Computed values

crystal & space group & case & functional & remark & result \\
\hline
Ge3P4 & Fd-3m & - & HISS & - & computed E_gap 0.00 eV \\
Fe2Ni3Pd & P4/mmm & - & EAM (force field) & doubtful: it relaxed to a cell whose proportions differ from the given one's by over 8% & bulk modulus B 139 GPa \\
Nb10CoRh & C2/m & biaxially strained by -3% in the (100) plane & GGA-PBEsol & - & a-axis length 9.383 Å; lattice parameter b 6.282 Å; lattice parameter c 6.897 Å; density ρ 9.373 g/cc; average nearest-neighbour interatomic distance 2.658 Å; minimum first-shell coordination distance d_min of Co 2.636 Å \\
RuPt2AgAl2 & P-4m2 & - & r²SCAN & - & computed E_gap 0.00 eV \\